Simulation summary

## ZrWSb2O2 (Cm, No. 8)
PBE results
formation enthalpy: -1.00 eV atom⁻¹

## Fe5Co2MnNi2 (P4/mmm), -1% uniaxial strain along [100]
MEAM (force field) results
average volume per atom: 11.7 A^3/atom

## titanium (Im-3m, No. 229)
r2SCAN results
magnetic moment per atom: 1.45 Bohr magnetons per atom

## Sn2SSe (R-3m)
LDA results
average volume per atom: 24.2 A^3/atom

## Pb4C3Ge (P-43m)
PBE results
a-axis length: 5.630 angstrom
density: 8.724 g/cm³
average nearest-neighbor distance: 2.414 angstrom
d_min(Ge–first shell): 2.613 angstrom
longest Ge–X distance (X = first-shell neighbor): 2.613 angstrom

## BYNO (P4/mmm, No. 123)
MACE-MPA-0+D3(BJ) (machine-learned potential) results
second-order elastic constant C44: 63.75 GPa
Poisson's ratio (Voigt–Reuss–Hill average): 0.261
polycrystalline longitudinal sound velocity: 6.250 km/s
transverse sound velocity v_t of the polycrystalline aggregate: 3.554 km/s
θ_D^el: 472.3 K

## ordered Cd0.25Zn0.75O (Cm, No. 8), at 4 GPa
r2SCAN results
direction-averaged hole mass m_h (harmonic mean): 0.432 m0

## Y2Sc3InN6 (Cm), -3.6% biaxial strain in the (001) plane
SevenNet-0 (machine-learned potential) results
average volume per atom: 12.3 A^3/atom